Simulation summary

## ZnMnTi2O6 (space group R3, No. 146)
r2SCAN+U with the gap of HSE06, with independent particles results
extinction coefficient k of the film at 248 nm: 0.63
film refractive index at 248 nm: 2.97

## ordered Mg0.5Hg0.5Se0.5S0.5 (space group P3m1, No. 156), temperature: 300
r2SCAN meta-GGA results
κ_L along c at 300 K (r2SCAN-BTE): 1.00 W m-1 K-1